formula	space group	system	method	remark	result	lab value
CdCu2SSiTe3	Cm	-	r2SCAN+rVV10	-	net magnetization 0.00 Bohr magnetons per atom	-
GeLu2Rh3(20-25) surface	R-3m	-	r2SCAN meta-GGA	-	surface formation energy 1.75 J m-2	-
Zr3Zn3N	Fd-3m	-	r2SCAN+rVV10	-	crystal density 7.36 g/cm^3; energy above the lowest-energy combination of other phases -23 meV/atom; cohesive energy of the solid 4.85 eV per atom; density of states at the Fermi energy 0.53 per eV per atom	-
BaPdTl3(112) surface	I4mm	-	r2SCAN meta-GGA	on the Pd side of (112), next to Ba and Pd	final-state energy for H2 dissociation onto adjacent sites (r2SCAN) -0.17 eV	-
CaLaN4	P4/mmm	-	r2SCAN+rVV10	-	formation energy per atom -0.86 eV per atom	-
AsK2P2	Fmmm	-	r2SCAN meta-GGA	-	energy separation between the CBM and the opposite-spin conduction band edge 0.00 eV; energy separation to the next conduction band at the CBM 0.41 eV; minimum VB1–VB2 splitting over states near the VBM 0.90 eV; minimum eigenvalue of the hole effective-mass tensor 0.47 m0; maximum eigenvalue of the hole effective-mass tensor 2.19 m0; splitting between the spin-up and spin-down valence band maxima 0.00 eV	-
MnO3Zn	R-3	-	HSE06 hybrid DFT	-	calculated band gap 3.38 eV	-
BeMg3Se4	I-42m	-	r2SCAN+rVV10	-	average volume per atom 23.5 A^3/atom	-
ScCrTeO6	P321	-	r2SCAN+U	-	rigidity modulus 91 GPa; Young's modulus E 233 GPa	-
YAG (Al5O12Y3)	-	-	the study of doping limits (r2SCAN, against HSE06's band edges)	-	n-type doping limit below the conduction band minimum -0.16 eV; VBM-referenced Fermi energy at the hole-doping limit 0.84 eV	-
bcc Cs(110) surface	-	-	r2SCAN+rVV10	-	WF 2.10 eV	work function = 2.18 eV (bcc, single crystal, (110) face)
NaRbTe5	Cm	-	r2SCAN+rVV10	-	crystal density 4.86 g/cm^3; energy above the lowest-energy combination of other phases 56 meV/atom; cohesive energy of the solid 2.60 eV per atom	-
CdC4HO4N3·2H2O	P21/c	-	r2SCAN+rVV10	-	formation energy per atom -0.73 eV per atom	-
GaSb3Zr2	P-4m2	-	DFT (PBEsol)	-	average volume per atom 21.9 A^3/atom	-
MnRhBi3	Cmmm	(010) surface	r2SCAN+rVV10	-	surface formation energy 0.27 J m-2	-
In2GeTe	I-42d	-	r2SCANh	-	calculated direct band gap 0.60 eV; calculated band gap in the presence of spin-orbit coupling 0.43 eV; crystal density 5.50 g/cm^3; energy above the lowest-energy combination of other phases -15 meV/atom	-
Ba2CuPt	R3m	-	r2SCAN+rVV10	-	crystal density 6.17 g/cm^3; energy above the lowest-energy combination of other phases 51 meV/atom; cohesive energy of the solid 4.13 eV per atom; density of states at the Fermi energy 0.98 per eV per atom	-
LaN2Nb(112) surface	Pnma	-	r2SCAN meta-GGA	-	WF 2.90 eV	-
LiSe4Sn3	I4/mmm	-	r2SCAN+rVV10	-	K0 56 GPa	-
F2N5PS3	R3m	interstitial hydrogen atom	r2SCAN+rVV10, against HSE06's band edges	-	ionization energy of the deepest defect level, measured from the nearer band edge 1.73 eV; position of the defect's donor level below E_CBM 1.73 eV; acceptor level position above Ev 3.12 eV; E_f(H_i⁺, EF = E_VBM) -1.43 eV	-
Ag8In3(111) surface	C2/m	-	r2SCAN meta-GGA	-	surface formation energy 0.84 J m-2	-
Ag2S4SnZn(102) surface	I-42m	-	HSE06, as a correction to r2SCAN+rVV10	-	HSE06 ionization potential 6.33 eV; EA (HSE06) 4.87 eV	-
Ba4SnSiS8	Pmc21	-	r2SCAN+rVV10	-	average volume per atom 27.5 A^3/atom	-
As4MoTa4(120) surface	I4/m	-	r2SCAN meta-GGA	-	surface formation energy 1.33 J m-2	-